Calculated properties

With DFT-HSE06, we obtain for a N dopant on an O site (NO) in matlockite-type EuOCl (sublattice concentration 1/8) a density of states within about 0.4 eV of the Fermi level of 0.000 states/eV per atom, a net spin moment of the cell of 47 μB and a largest spin moment on one atom of 5.966 μB.
With PET-OMAD-S+D3(BJ) (machine-learned potential), we obtain for a neutral Sb vacancy defect (VSb) (site 7 of 8) in In2GaAlSb4 in Pm (vs. pure elements, 32 atoms/cell) a formation energy of 1.98 eV.
With DFT-r2SCAN, we obtain for a (110)-oriented surface of YTaO4 in Pmn21 (9.7 Å thick) (remark: doubtful: the cells may differ in a second way, such as a distortion that only some of them made, so their differences needn't come from the stated change) an ionization potential of 5.94 eV.
Calculations on the (110) surface of MgZr2Au3 in P4/mmm (8.7 Å film) with DFT-PBEsol yield a surface energy of 1.40 J/m².
Calculations on a Fe dopant on a Pd site (FePd) (13-fold site) in Pd6Sn2Te in P-62m (sublattice concentration 1/18) with MACE-MPA-0 (machine-learned potential) yield a substitution energy of 1.46 eV.
Calculations on Ba8AgAs5 in I-4 with WC yield a calculated widest gap near the Fermi level of 0.945 eV and a calculated gap between filled and empty levels of 0.945 eV.
With r2SCAN+D3(BJ), we obtain for a neutral interstitial H atom (H_i) in CuZrBr6 in C2 (vs. pure elements, 32 atoms/cell) a formation energy of 0.01 eV.
With DFT (LDA), we obtain for a neutral Cs vacancy defect (VCs) (11-fold site) in Cs3CdBr5 in I4/mcm (vs. pure elements, 36 atoms/cell) (remark: doubtful: it includes the strain energy of another functional's geometry) a formation energy of 4.90 eV.